[SCAN] HfAl3 (hafnium trialuminide) (Fmmm, no. 69): density of states within about 0.4 eV of the Fermi energy = 0.290 states/eV per atom